Within HSE06, RuTiO3 in R-3 is found to have a computed maximum gap around the Fermi energy of 1.625 eV and a computed electronic gap between occupied and empty levels of 1.625 eV.
The V_S^0 defect (site 5 of 5) in ZnCd5S5Te in Cm (36-atom cell) was studied in DD-r2SCANH, where its computed maximum gap around the Fermi energy equals 2.161 eV and its computed electronic gap between occupied and empty levels equals 2.161 eV.
X1-lanthanum oxyorthosilicate was studied in HSE06, where its computed maximum gap around the Fermi energy equals 6.214 eV and its computed electronic gap between occupied and empty levels equals 6.214 eV. In the lab, La2SiO5 (P21/c) shows an optical gap of 4.94 eV (undoped, indirect Tauc plot, diffuse reflectance).
The Na_Ca defect in MgCaAsO4F in C2/c (1 in 4) was studied in HSE06, where its computed maximum gap around the Fermi energy equals 4.427 eV, its computed electronic gap between occupied and empty levels equals 1.688 eV, its net magnetic moment of the simulation cell (spin only) equals 1 Bohr magnetons and its highest spin magnetic moment among all atomic sites equals 0.436 Bohr magnetons.
Within r2SCAN, the S_O defect (site 1 of 2) in YGe2TaO8 in I-4m2 (3.12% S) is found to have a computed maximum gap around the Fermi energy of 3.200 eV and a computed electronic gap between occupied and empty levels of 3.200 eV.
Within RS-DDH, BaTeS3 in Pnma is found to have a computed maximum gap around the Fermi energy of 3.078 eV and a computed electronic gap between occupied and empty levels of 3.078 eV.
Within SCAN+rVV10, the Sr_Ba defect in Sn3BaO4 in P-62c (16.7% Sr) is found to have a computed maximum gap around the Fermi energy of 2.136 eV and a computed electronic gap between occupied and empty levels of 2.136 eV.
Within DD-r2SCANH, the Cs_i^0 defect in SnCs2Cl4Br2 in I4/mmm (36-atom cell) (remark: doubtful) is found to have a computed maximum gap around the Fermi energy of 3.370 eV and a net magnetic moment of the simulation cell (spin only) of 1 Bohr magnetons.
An isolated sheet of Pt3VS2Se6 was studied in HSE06, where its computed maximum gap around the Fermi energy equals 1.074 eV, its computed electronic gap between occupied and empty levels equals 1.074 eV and its highest spin magnetic moment among all atomic sites equals 1.284 Bohr magnetons.
ordered In0.5Al0.5As0.25Sb0.75 in Pm was studied in r2SCAN0, where its computed maximum gap around the Fermi energy equals 1.279 eV and its computed electronic gap between occupied and empty levels equals 1.279 eV.
Within DD-PBE0, the P_Mn^0 defect in MnBaP2O7 in P-1 (44-atom cell) is found to have a computed maximum gap around the Fermi energy of 4.501 eV, a computed electronic gap between occupied and empty levels of 4.501 eV, a net magnetic moment of the simulation cell (spin only) of 16 Bohr magnetons and a highest spin magnetic moment among all atomic sites of 4.443 Bohr magnetons.
Within HSE06, IrSc3O6 in R-3 is found to have a computed maximum gap around the Fermi energy of 3.879 eV and a computed electronic gap between occupied and empty levels of 3.879 eV.